First-principles data

HSE06 predicts that antimony-site bismuth in hexagonal SnCsSb (P6₃mc) (1 in 8) (remark: doubtful: it includes the strain energy of another functional's geometry) has a substitutional energy of 0.22 eV.